Simulation summary

With r²SCAN+U, we obtain for Zn2FeV3O11 (P-1) a cell volume per atom of 12.2 Å³ per atom.